Simulation summary

- amorphous oxide of In and Ga in the atomic ratio 1:2, O atom (bonded to 2 In and 1 Ga at 1.89 to 2.13 Å), sample 5, generated by quenching, no defect introduced: HSE06 on r2SCAN geometries (remark: such values missed their lab check; a learned potential made the glass) nuclear quadrupole coupling constant C_Q of ¹⁷O 4.52 MHz
- Si44O66 model of amorphous SiOₓ with x = 1.5, reaction Si-Si + HCl → Si-Cl + H-Si of one molecule with one Si-Si bond, one 2.42 Å Si–Si bond chosen for a low-energy product, attacked Si bonded to 2 O and 2 Si, leaving Si bonded to 2 O and 2 Si at 102°, 111° and 117° to the bond: r2SCAN+rVV10 (remark: this method missed its lab check on reaction energies; the glass is a bond-switching model) reaction energy relative to the gas-phase molecule and the pristine glass (negative = exothermic) -1.16 eV
- α-Al2O3 (space group R-3c), Pt on Al's site, net spin 1 μB at charge 0 and 2 μB at charge -1: r2SCAN meta-GGA (remark: such values missed their lab check) lattice relaxation energy in charge state 0, starting from the relaxed structure of charge state -1 1.52 eV, Huang–Rhys factor on the q = 0 potential energy surface, starting from the q = -1 structure 28, effective phonon energy ħΩ in charge state 0, along the 0/-1 configuration coordinate 47 meV, lattice relaxation energy in charge state -1, starting from the relaxed structure of charge state 0 1.64 eV, Huang–Rhys factor on the q = -1 potential energy surface, starting from the q = 0 structure 32, effective phonon energy ħΩ in charge state -1, along the 0/-1 configuration coordinate 43 meV
- WO2* dissociation to WO* + O* over Si-precovered, Si-terminated tetragonal WSi2(112) (16.9 adatoms/nm²), A = 1.24 nm²: harmonic transition-state theory on rev-vdW-DF2 (remark: this method missed its lab check on clean surfaces' barriers; the layer has a lower arrangement that the search missed; the surface itself rearranges) base-10 logarithm of the reactive sticking coefficient at 300 °C 0.0
- the reaction CH3CH2I* → C2H5* + I* on Mo(110) precovered with 8.9 Cl per nm², 1.12 nm² cell: RPBE//rev-vdW-DF2 (remark: the layer rearranges into a higher form than its reference, and a lower one may exist; the barrier may be too high, as the path starts above the reactants' lowest state; the saddle is mainly another motion than the bond's breaking) reverse barrier referenced to the products adsorbed separately 0.62 eV
- amorphous oxide of In and Zn in the atomic ratio 1:2, Zn atom (with a share of the trapped electrons; neighbours O at 1.99, 2.00 and 2.02 Å; nearest metal Zn at 2.48 Å; 1.78 Å from the defect) at an O vacancy (charge 0; the missing O was bonded to 4 Zn; nearest metals Zn at 1.6 Å, Zn at 1.7 Å, Zn at 1.8 Å, Zn at 2.4 Å and Zn at 3.4 Å): HSE06 on r2SCAN geometries (remark: such values missed their lab check; a learned potential made the glass; the sign means little, as η is near 1) ⁶⁷Zn C_Q -5.8 MHz, η_Q 0.93
- gaseous Cu(nacnac)(C2H4), name: (N,N'-dimethyl-2,4-pentanediiminato)(ethylene)copper: ωB97X-D3(BJ) q_Hirshfeld(Cu) 0.44 e, Hirshfeld charge on the N,N'-dimethyl-2,4-pentanediiminato ligand -0.34 e, Hirshfeld charge on the C2H4 ligand -0.10 e
- non-crystalline In2O3, In atom (with a share of the trapped electrons; neighbours O at 2.09, 2.14, 2.21 and 2.22 Å; nearest metal In at 3.16 Å; 4.34 Å from the defect) at interstitial H (charge -1; as a hydroxyl; nearest metals In at 2.5 Å, In at 2.7 Å, In at 2.8 Å, In at 2.9 Å and In at 2.9 Å): r2SCAN meta-GGA (remark: not checked against measurements; a learned potential made the glass; it may ionize in a larger cell; metals trap two of the electrons, and in HSE06 such forms are almost never as stable as charge +1; includes a lasting rearrangement of the glass; without the cell's charged background, about 0.2 eV higher per unit of positive charge; with the core hole its sign may differ) ΔE_B(In 1s, initial state) with respect to the pristine-film In average 0.40 eV, initial-state indium 1s core-electron binding energy minus that of the same atom without the defect 0.13 eV
- gaseous OsBr3, name: osmium tribromide: binary-encounter-Bethe (BEB) theory on Hartree-Fock orbitals with an ωB97M-V threshold (remark: not checked against measurements) σ_ion (total, electron impact, 10 eV) 0.0650 Å²
- H-covered diamond(110), reaction SiH3(g) + H* → SiH4(g) (abstraction by a radical) at a surface C atom, 1.07 nm² cell: r2SCAN+rVV10 (remark: not checked against measurements) E_ads before reaction (negative = bound) -0.23 eV, reaction energy ΔE, separated reactants → separated products 0.19 eV, E(adsorbed products) − E(separated reactants), before desorption -0.06 eV, E_des of the gaseous product 0.25 eV
- clean Si(001)-2x1 with its in-plane lattice constant changed by −1.5%, reaction Bi (adatom) + Si (top layer) → Bi (top layer) + Si (adatom) (an adatom's exchange into the top layer), surface supercell of 2.29 nm²: rev-vdW-DF2//r2SCAN+rVV10 (remark: not checked against measurements; a structure isn't fully relaxed; its electronic state is in doubt; may be too high, as neighbouring dimers tilt alike at a saddle) forward activation energy 1.15 eV, ΔE‡_rev 1.28 eV
- Ge(100)-2×1 with the dangling bond of every dimer atom saturated by one H, etch step (*Ge)2(*GeH)Ge(CH3) + HCl(g) → (*Ge)2GeCl(CH3) + *GeH2 (HCl breaking the Ge-Ge dimer bond), in-plane cell area of 1.28 nm²: transition-state theory on HSE06-D3(BJ)//r2SCAN+rVV10 with a ωB97M-V cluster correction (remark: r2SCAN+rVV10 missed its lab check on barriers) log10(r/s⁻¹) for barrier crossing per vacant site from the gas at 1 Torr and 25 °C -18.8, log10(r/s⁻¹) for barrier crossing per vacant site from the gas at 1 Torr and 250 °C -9.4, log10(r/s⁻¹) for barrier crossing per vacant site from the gas at 1 Torr and 600 °C -4.2, log10(k/s⁻¹) for barrier crossing from the adsorbed state at 25 °C -12.1
- amorphous Ta2O5 with 4.7 OH per nm², surface O atom (bonded to 2 Ta, and to Ti of the adsorbate; 3.2 Å below the adsorbate-free surface's top heavy atom) beside the adsorbed product of the step O-H* + O-Ti(NMe2)3* → (O)2Ti(NMe2)2* + HNMe2 (earlier: Ti(NMe2)4 binds at O-H and loses NMe2 as HNMe2), coverage 0.79 per nm²: r2SCAN on r2SCAN+rVV10 geometries (remark: one small patch, and a learned potential made the glass; the surface is metastable, as it has a lower form; the product may have lower forms) ground-state QTAIM charge of O -1.21 e, Bader atomic charge q(O) in the core-hole final state, hole charge counted -0.75 e
- glassy La2Si2O7, reaction Si-O + H2 → Si-H + H-O of one molecule with one Si-O bond, single site chosen for a low-energy product: bond length 1.64 Å, Si under attack bound to 4 O, departing O bound to 1 Si and 2 La with angles of 96° and 108° to that bond: r2SCAN+rVV10 (remark: barely checked against measurements; a learned potential made the glass; other bonds change too; probably about 0.2 eV too low, to judge by coupled cluster on molecules; the search is unsure in glasses with a metal; the highest of 3 saddles; includes the molecule's move from another atom, where it may react more easily; a higher saddle may lie on the way) E_a (from the molecule's lowest state next to the bond) 1.22 eV
- Si4O5N2 on Si(001), regular Si-Si bond with added 2 H (charge +2; 0.6 Å into the Si from the interface; nearest its centre are H at 0.7 Å, Si at 1.3 Å and O at 2.2 Å) in a stack: PBEsol on HSE06 geometries (remark: atoms' shifts narrowly missed their lab check; one small model of the interface) defect-induced initial-state O 1s core-level shift for one atom 5.3 Å from the defect center 0.81 eV, defect-induced initial-state Si 2p core-level shift for one atom 5.7 Å from the defect center 1.21 eV
- I/Cu(111) at a coverage of 6.1 atoms/nm², recoil ejection of I from the surface, topmost I, bonded to 3 Cu atoms of the slab, initial velocity along the outward normal, 0.66 nm² supercell, T = 0 K: r2SCAN molecular dynamics (remark: not checked against measurements; may be off, as the trajectory didn't conserve energy well) estimated asymptotic outward kinetic energy of I for an initial recoil energy of 3.1 eV 0.05 eV